formula; system; functional; remark; result
Mg-doped rutile TiO2 with 1 Mg replacing Ti and 1 O vacancy per 8 formula units; SnO2-clamped (101) epitaxial film, most stable arrangement identified, space group P1, ideal rutile axis convention, fixed-strain monodomain values at 0 K; r2SCAN+rVV10 with PBEsol's Born charges and ε∞; "this method missed its lab check; for one orientation of the dopants; the cell is polar, so this may be a frozen ferroelectric's response; undoped rutile TiO2 comes out much too soft"; "out-of-plane εr between E = −1 and +1 MV/cm 87.0; induced polarization along the film normal at E = 1 MV/cm (stiffer bias polarity) 6.55 μC/cm²; stored energy density at an out-of-plane field of 1 MV/cm in the stiffer direction 3.10 J/cm³"
rutile TiO2 with 1 La for Ti and 1 F for O in 8 formula units; lowest arrangement found, stress-free, space group P1, the ideal rutile cell's axes a ≤ b, single domain at 0 K and fixed strain; DFT (LDA); "the same calculation in r2SCAN+rVV10 missed its lab check; the rutile cell is partly reconstructed; the cell is polar, so this may be a frozen ferroelectric's response; undoped rutile TiO2 comes out much too soft"; "large-signal permittivity along c over ±1 MV/cm 43.5; induced polarization P_ind at E = 1 MV/cm (along c, stiffer polarity) 3.74 μC/cm²; stored energy density U for a 1 MV/cm field in the less polarizable sense of the c axis 1.86 J/cm³; field-induced polarization at 1 MV/cm along c (softer field polarity) 3.79 μC/cm²; ESD at 1 MV/cm (along c, softer polarity) 1.89 J/cm³"